DFT results

crystal; method; remark; result
a-Ni61Si33Ta6; r2SCAN; "a learned potential made the glass; some cells are partly ordered"; specific mass 8.13 g cm⁻³
amorphous Ta59Al28Bi13 oxide; r²SCAN+rVV10; a learned potential made the glass; "gravimetric density 6.701 g cm⁻³; E-modulus 85.582 GPa; average number of nearest neighbors per cation 5.234; average bond length 1.968 angstrom; formation energy relative to the pure elements -2.891 eV atom⁻¹"
melt-quenched amorphous Si0.64Mg0.29Al0.07O1.675; r²SCAN+rVV10; a learned potential made the glass; specific mass 2.58 g cm⁻³
melt-quenched amorphous Hf0.71Ta0.29O2.145; r²SCAN+rVV10; a learned potential made the glass; specific mass 9.10 g cm⁻³
melt-quenched amorphous Sn0.58Ga0.22Al0.2O1.79; r²SCAN+rVV10; a learned potential made the glass; specific mass 5.81 g cm⁻³
melt-quenched amorphous Si0.55Al0.45OxNy (N/(N+O) = 0.37); r²SCAN+rVV10; a learned potential made the glass; "gravimetric density 2.917 g cm⁻³; E-modulus 162.326 GPa; average number of nearest neighbors per cation 4.167; average bond length 1.756 angstrom; formation energy relative to the pure elements -2.301 eV atom⁻¹"
melt-quenched amorphous As13S31Te56; r²SCAN+rVV10; a learned potential made the glass; specific mass 4.75 g cm⁻³
melt-quenched amorphous Si0.75Zr0.25OxNy (N/(N+O) = 0.56); r²SCAN+rVV10; a learned potential made the glass; specific mass 3.53 g cm⁻³
melt-quenched amorphous Si0.56Ca0.44OxNy (N/(N+O) = 0.37); r²SCAN+rVV10; a learned potential made the glass; "gravimetric density 2.914 g cm⁻³; E-modulus 96.944 GPa; average number of nearest neighbors per cation 4.964; average bond length 2.097 angstrom; formation energy relative to the pure elements -2.462 eV atom⁻¹"
amorphous La71Zr29 oxynitride with 31% N; r²SCAN+rVV10; a learned potential made the glass; "gravimetric density 5.988 g cm⁻³; E-modulus 76.472 GPa; average number of nearest neighbors per cation 5.850; average bond length 2.383 angstrom; formation energy relative to the pure elements -2.966 eV atom⁻¹"
amorphous Mn75B25; r2SCAN; a learned potential made the glass; specific mass 6.17 g cm⁻³
melt-quenched amorphous Hf0.85Zr0.15O2; r²SCAN+rVV10; a learned potential made the glass; "gravimetric density 8.952 g cm⁻³; E-modulus 156.210 GPa; average number of nearest neighbors per cation 6.561; average bond length 2.114 angstrom; formation energy relative to the pure elements -3.721 eV atom⁻¹"
melt-quenched amorphous Al0.56Lu0.33Si0.11OxNy (N/(N+O) = 0.5); r²SCAN+rVV10; a learned potential made the glass; specific mass 5.69 g cm⁻³
a-Nb21Zr79; r2SCAN; "a learned potential made the glass; some cells are partly ordered"; specific mass 6.83 g cm⁻³
melt-quenched amorphous In0.57Ge0.22Sn0.13Si0.08O1.715; r²SCAN+rVV10; a learned potential made the glass; specific mass 5.95 g cm⁻³
amorphous In65Mg14Ge13Zn8 oxide; r²SCAN+rVV10; a learned potential made the glass; "gravimetric density 6.076 g cm⁻³; E-modulus 101.257 GPa; average number of nearest neighbors per cation 5.258; average bond length 2.089 angstrom; formation energy relative to the pure elements -1.896 eV atom⁻¹"
melt-quenched amorphous Ge5Se80Si15; r²SCAN+rVV10; a learned potential made the glass; specific mass 3.79 g cm⁻³
melt-quenched amorphous In0.54Sn0.46O1.73; r²SCAN+rVV10; a learned potential made the glass; specific mass 6.73 g cm⁻³
melt-quenched amorphous Si0.5Te0.5O2; r²SCAN+rVV10; a learned potential made the glass; specific mass 4.12 g cm⁻³
melt-quenched amorphous Ge40Se26Te34; r²SCAN+rVV10; a learned potential made the glass; "gravimetric density 5.012 g cm⁻³; E-modulus 21.897 GPa; average coordination number 2.810; average bond length 2.563 angstrom; formation energy relative to the pure elements -0.039 eV atom⁻¹"
amorphous Si66Zn23Ca11 oxide; r²SCAN+rVV10; a learned potential made the glass; "gravimetric density 2.917 g cm⁻³; E-modulus 69.244 GPa; average number of nearest neighbors per cation 4.212; average bond length 1.822 angstrom; formation energy relative to the pure elements -2.757 eV atom⁻¹"
melt-quenched amorphous Si0.4Hf0.31Zr0.29O2; r²SCAN+rVV10; a learned potential made the glass; "gravimetric density 5.249 g cm⁻³; E-modulus 97.626 GPa; average number of nearest neighbors per cation 5.212; average bond length 1.955 angstrom; formation energy relative to the pure elements -3.368 eV atom⁻¹"
melt-quenched amorphous Ta0.2Te0.8O2.1; r²SCAN+rVV10; a learned potential made the glass; specific mass 5.96 g cm⁻³
melt-quenched amorphous B0.36Si0.33Al0.31OxNy (N/(N+O) = 0.36); r²SCAN+rVV10; a learned potential made the glass; "gravimetric density 2.593 g cm⁻³; E-modulus 121.263 GPa; average number of nearest neighbors per cation 3.738; average bond length 1.654 angstrom; formation energy relative to the pure elements -2.148 eV atom⁻¹"
melt-quenched amorphous Ge48Se40Te12; r²SCAN+rVV10; a learned potential made the glass; specific mass 4.89 g cm⁻³
melt-quenched amorphous Hf0.58Al0.42OxNy (N/(N+O) = 0.07); r²SCAN+rVV10; a learned potential made the glass; specific mass 7.42 g cm⁻³
amorphous La43Al22Hf18Zr17 oxynitride with 46% N; r²SCAN+rVV10; a learned potential made the glass; "gravimetric density 6.188 g cm⁻³; E-modulus 105.744 GPa; average number of nearest neighbors per cation 5.524; average bond length 2.277 angstrom; formation energy relative to the pure elements -2.621 eV atom⁻¹"
melt-quenched amorphous Ge0.63Ta0.32Ti0.05O2.16; r²SCAN+rVV10; a learned potential made the glass; "gravimetric density 5.047 g cm⁻³; E-modulus 63.763 GPa; average number of nearest neighbors per cation 4.598; average bond length 1.830 angstrom; formation energy relative to the pure elements -2.243 eV atom⁻¹"
melt-quenched amorphous Nb0.34Zr0.3Y0.2Sc0.16O1.99; r²SCAN+rVV10; a learned potential made the glass; specific mass 5.01 g cm⁻³
melt-quenched amorphous Se83Si17; r²SCAN+rVV10; a learned potential made the glass; specific mass 3.76 g cm⁻³
melt-quenched amorphous Zr0.91Y0.09O1.955; r²SCAN+rVV10; a learned potential made the glass; specific mass 5.61 g cm⁻³
melt-quenched amorphous Nb0.5Ti0.5O2.25; r²SCAN+rVV10; a learned potential made the glass; specific mass 4.28 g cm⁻³